gaseous Ge(vinyl), name: vinylgermanium by binary-encounter-Bethe (BEB) theory on Hartree-Fock orbitals with an ωB97M-V threshold (remark: not checked against measurements) => Maxwellian electron-impact ionization rate coefficient at Te = 2 eV 1.1e-15 m³/s, Maxwellian electron-impact ionization rate coefficient at Te = 3 eV 5.2e-15 m³/s, Maxwellian electron-impact ionization rate coefficient at Te = 5 eV 2.2e-14 m³/s, Maxwellian electron-impact ionization rate coefficient at Te = 10 eV 8.5e-14 m³/s
pristine molybdenum (110) substrate, surface Mo atom (bonded to H and 10 Mo; level with the adsorbate-free surface's top heavy atom; one of 4 alike) beside the adsorbed product of the step H2 → H* + H* (H2 dissociates at a bond to H), adsorbed at a surface density of 0.89 × 10¹⁴ per cm² by RPBE ΔSCF on r²SCAN+rVV10 geometries (remark: the product may have lower forms) => EB(Mo 3d5/2) (EF = 0, calibrated to one experimental line) 227.73 eV, Mo 3d5/2 relative binding energy (substrate line set to zero) -0.17 eV
clean platinum (111) surface, reaction H2 → H* + H* (dissociative adsorption), A = 1.07 nm² per surface cell by RPBE//r²SCAN+rVV10 (remark: not checked against measurements; its electronic state is in doubt) => adsorption energy before reaction, E(adsorbed) − E(separated) 0.08 eV, ΔE_rxn from the separated reactants to the product -0.53 eV, energy change from the separated reactants to the product, at the best site located -0.60 eV
the gas-phase silylation NbI5 + SiH4 → Nb(SiH3)I4 + HI by PW6B95-D3(BJ)//ωB97X-D3(BJ) (remark: not checked against measurements) => 298 K reaction enthalpy 83.6 kJ mol⁻¹
isolated slab with 6 metal-atom layers built from bulk P21/c Hf0.5Zr0.5O2 in the (100) orientation, clean surfaces, Hf and Zr occupying alternate lattice planes by LDA on r²SCAN+rVV10 geometries (remark: not checked against measurements) => γ_surf (mean of both faces) 1.92 J/m², relative energy ΔE referenced to monoclinic P21/c bulk 547.3 meV per cation, magnitude of the vacuum-level step across the film 0.00 eV
neutral Ti atom interacting with a neutral Ag atom in vacuum, putative electronic ground state by scalar-relativistic r²SCAN => energy separation of the two lowest-lying electronic configurations found at an internuclear distance of 1.8 Å 0.02 eV, energy separation of the two lowest-lying electronic configurations found at an internuclear distance of 2 Å 0.03 eV, energy separation of the two lowest-lying electronic configurations found at an internuclear distance of 2.2 Å 0.04 eV, energy separation of the two lowest-lying electronic configurations found at an internuclear distance of 2.4 Å 0.06 eV
clean (111) surface of copper, reaction SiMe2(C2H4CF3)(NMe2) → C7H15F3NSi* + H* (by C-H scission; SiMe2(C2H4CF3)(NMe2) = (dimethylamino)dimethyl(3,3,3-trifluoropropyl)silane), A = 0.88 nm² per cell by rev-vdW-DF2//r²SCAN+rVV10 (remark: not checked against measurements) => energy change of reaction from isolated reactants to adsorbed products -0.08 eV
monoclinic hafnium dioxide, Al-N pair (Al_Hf–N_O), charge +1, spin 1/2, on the O site with 3 Hf at a mean 2.08 Å, about C1 symmetry, nucleus: Hf with 7 O at 2.03 to 2.27 Å, 4.38 Å from the atom with the most spin by hybrid DFT (HSE06) (remark: this charge is never the stable one; the isotropic part lacks core polarization) => isotropic component of the ¹⁷⁷Hf hyperfine tensor 3.81 MHz, axial hyperfine constant b of hafnium-177 with A∥ = a + 2b 0.39 MHz
solid Zr(C16H34N2O2)(OiPr)2 (C16H34N2O2 has SMILES CN(CCN(C)CC([O-])C(C)(C)C)CC([O-])C(C)(C)C), molecular crystal, space group P-1, 2 formula units per primitive cell, hypothetical packing copied from the Ti analogue by rev-vdW-DF2 => average Zr–O bond length 2.022 Å, average Zr–N bond length 2.461 Å, minimum intermolecular H–H distance 2.16 Å, intermolecular d_min(C···H) 2.82 Å, intermolecular d_min(O···H) 2.73 Å
thermal ALD of Ni2Si on Ni-terminated δ-Ni2Si(100) (b < a < c setting) using a Ni(PF3)4/SiHCl3/H2 pulse sequence, doses: 10 Pa for 2 s then 100 Pa for 10 s then 100 Pa for 10 s, with 5 s purges by a mean-field microkinetic model on r²SCAN+rVV10//rev-vdW-DF2 (worse than guessing on published processes) (remark: this model missed its lab check; growth from the precursor alone may be false; unlimited, CVD-like growth from an endless supply of gas, off the film's composition) => net Ni gain per ALD cycle at a substrate temperature of 300 °C 1.1 atoms/nm², net Si gain per ALD cycle at a substrate temperature of 300 °C 0.91 atoms/nm²
formation of SiCl3* and an adsorbed bromine atom from SiBrCl3* on silicon-terminated C49-type TiSi2(021) (Miller indices for a < c < b) by rev-vdW-DF2 (remark: the saddle is mainly another motion than the bond's breaking) => Si-Br bond length in the transition state (breaking bond) 2.25 Å, imaginary frequency of the transition state (magnitude, rigid slab) 99 cm⁻¹, Bader charge on the adsorbate in the transition state (net) -0.25 e, zero-point energy contribution to the forward activation barrier -0.02 eV
gas-phase reaction GeBr → Ge + Br by a collision-limit estimate on r²SCAN-D4//PBE0-D3(BJ) (remark: not checked against measurements) => log10 of the upper-bound first-order rate constant (s⁻¹) in the high-pressure limit at 200 °C -23.9, log10 of the upper-bound first-order rate constant (s⁻¹) in the high-pressure limit at 300 °C -17.2, log10 of the upper-bound first-order rate constant (s⁻¹) in the high-pressure limit at 400 °C -12.5